Calculated properties

Calculations on Ga diffusion along the Σ7 (21-30)[0001] symmetric tilt grain boundary in hcp Ru with RPBE (remark: the same calculation in r2SCAN missed its lab check) yield an activation energy including any defect formation (along [4-510]) of 3.17 eV.